r2SCAN, against HSE06's band edges gives tin substituting for phosphorus (Sn_P) in tetragonal ZnCdSi₂P₄ (I4̄) a defect's donor level, below the conduction-band bottom of 1.45 eV, a defect's acceptor level, above the valence-band top of 1.28 eV and a defect's deepest level, from the nearer band edge of 0.85 eV.
r2SCAN predicts that Sc12Ni6Sn (Im-3) has a volume of 19 Å³ per atom.
the study of a defect (r2SCAN+rVV10, against HSE06's band edges) predicts that lithium substituting for tin (Li_Sn) in orthorhombic tin monoxide (Pmn2₁) has a defect's formation energy in mid-gap, under the growth that favours it of 0.82 eV.
DD-r2SCANH with spin-orbit coupling gives monoclinic CuYTeS (P2₁/c) an excess of the least direct gap over the band gap by DD-r2SCANH of 0.00 eV.
PBEsol gives the (101) face of monoclinic Sn₅Te₇ (C2/m) a surface energy of 0.2 J/m².
r2SCAN gives orthorhombic TmLiSiO₄ (Pnma) a formation energy of -3.3 eV per atom.
RPA on RPBE's orbitals, for r2SCAN+rVV10's lowest face gives B2 GaRh a surface energy by the RPA of 1.56 J/m².
HSE06 predicts that cubic Cd₃MgSe₄ (P4̄3m) has a computed band gap of 2.0 eV.
r2SCAN gives tetragonal CaGeN₂ (I4̄2d) an electronic permittivity by r2SCAN of 5.19.
HSE06 gives orthorhombic GeS₂F₁₂ (Pnnm) a computed least direct gap of 7.25 eV.
r2SCAN+rVV10 gives orthorhombic TiSe₅ (Cmcm) a shear modulus of 16 GPa and a Young's modulus of 42 GPa.
r2SCAN predicts that a dilute Zn solute in Pd16ZnSi15 (Cm) has a heat of solution of the dopant of -0.39 eV, a heat of solution of the dopant at saturation of -0.22 eV, a change of volume by one atom of the dopant of -0.1 Å³ and a binding energy of the dopant with a vacancy of -0.22 eV.